Computed values

the binding of C6H4O2²⁻ to [Fe(C6H4O2)(H2O)4] in water to give [Fe(C6H4O2)2]²⁻ and 4 H2O (ligand, in any protonation state: catecholate) was studied in ωB97M-V/SMD//B3LYP-D4 with no outer waters (remark: this method missed its lab check; the method's mean absolute error on like measurements is 9.3 log units), where its log K for binding at 25 °C equals 20.0 and its Δ_rG° at 25 °C equals -114.3 kJ/mol. Within ωB97M-V/C-PCM//B3LYP-D4 with no outer waters, ligand exchange in water (C10H8N2 + [Ga(H2O)6]³⁺ ⇌ [Ga(C10H8N2)(H2O)4]³⁺ + 2 H2O) (ligand, in any protonation state: 2,2′-bipyridine) (remark: the same calculation in ωB97M-V/SMD missed its lab check) is found to have a log K for binding at 25 °C of 17.7. Within r²SCAN-D4/SMD//B3LYP-D4 with 12 explicit outer waters, the ligand exchange reaction [Pb(C2H7NO)(H2O)3]²⁺ + C2H7NO → [Pb(C2H7NO)2(H2O)2]²⁺ + H2O in water (ligand, in any protonation state: ethanolamine) (remark: the same calculation in ωB97M-V/SMD missed its lab check; the method's mean absolute error on like measurements is 2.9 log units; a structure keeps a stray imaginary mode) is found to have a log K for binding at 25 °C of 2.7. Within r²SCAN-D4/SMD//B3LYP-D4 with no outer waters, the aqueous equilibrium [Ru(SO4)(H2O)5] + SO4²⁻ ⇌ [Ru(SO4)2(H2O)4]²⁻ + H2O (ligand, in any protonation state: sulfate) (remark: the same calculation in ωB97M-V/SMD missed its lab check; the method's mean absolute error on like measurements is 10.1 log units; a structure keeps a stray imaginary mode) is found to have a log K for binding at 25 °C of 9.7. Within ωB97M-V/C-PCM//B3LYP-D4 with no outer waters, the complexation reaction [HfF4(H2O)4] + F⁻ → [HfF5(H2O)2]⁻ + 2 H2O in water (remark: the same calculation in ωB97M-V/SMD missed its lab check) is found to have a log K for binding at 25 °C of 20.5. the aqueous complexation reaction [Rh(H2O)6]3+ + C2H3N3 = [Rh(C2H3N3)(H2O)5]3+ + H2O (ligand, in any protonation state: 1,2,4-triazole) was studied in PBE0-D3(BJ)/SMD//B3LYP-D4 with no outer waters (remark: the same calculation in ωB97M-V/SMD missed its lab check; the method's mean absolute error on like measurements is 10.0 log units), where its log K for binding at 25 °C equals 11.6. Within ωB97M-V/SMD//B3LYP-D4 with 12 explicit outer waters plus a DLPNO-CCSD(T) correction found without them, the aqueous equilibrium [Pd(SO4)(H2O)3] + SO4²⁻ ⇌ [Pd(SO4)2(H2O)2]²⁻ + H2O (ligand, in any protonation state: sulfate) (remark: the same calculation in ωB97M-V/SMD missed its lab check; the method's mean absolute error on like measurements is 2.3 log units) is found to have a log K for binding at 25 °C of -2.2. the solution equilibrium [Ce(H2O)8]^3+ + C9H6NO^- <=> [Ce(C9H6NO)(H2O)6]^2+ + 2 H2O with water as the solvent (ligand, in any protonation state: 8-hydroxyquinolinate) was studied in ωB97M-V/SMD//B3LYP-D4 with no outer waters (remark: this method missed its lab check; the method's mean absolute error on like measurements is 9.3 log units), where its log K for binding at 25 °C equals 13.8 and its Δ_rG° at 25 °C equals -78.9 kJ/mol. the stepwise complex formation reaction [Mn(H2O)6]²⁺ + I⁻ ⇌ [MnI(H2O)5]⁺ + H2O in aqueous medium was studied in ωB97M-V/SMD//B3LYP-D4 with no outer waters (remark: this method missed its lab check; the method's mean absolute error on like measurements is 9.3 log units), where its log K for binding at 25 °C equals 3.8 and its Δ_rG° at 25 °C equals -21.8 kJ/mol. Within ωB97M-V/SMD//B3LYP-D4 with 12 explicit outer waters, the aqueous complexation reaction [Cr(H2O)6]3+ + C2H7NO = [Cr(C2H8NO)(OH)(H2O)4]3+ + H2O (ligand, in any protonation state: ethanolamine) (remark: this method missed its lab check; the method's mean absolute error on like measurements is 2.5 log units) is found to have a log K for binding at 25 °C of 3.8 and a Δ_rG° at 25 °C of -21.9 kJ/mol. the aqueous equilibrium [Sn(H3SiO4)(H2O)3]⁺ + H3SiO4⁻ ⇌ [Sn(H3SiO4)2(H2O)2] + H2O (ligand, in any protonation state: silicate) was studied in PBE0-D3(BJ)/SMD//B3LYP-D4 with 12 explicit outer waters (remark: the same calculation in ωB97M-V/SMD missed its lab check; the method's mean absolute error on like measurements is 3.3 log units), where its log K for binding at 25 °C equals 4.3. Within r²SCAN-D4/SMD//B3LYP-D4 with no outer waters, the aqueous equilibrium [In(H2O)6]³⁺ + C5H8NO2⁻ ⇌ [In(C5H8NO2)(H2O)4]²⁺ + 2 H2O (ligand, in any protonation state: L-prolinate) (remark: the same calculation in ωB97M-V/SMD missed its lab check; the method's mean absolute error on like measurements is 10.1 log units) is found to have a log K for binding at 25 °C of 19.0.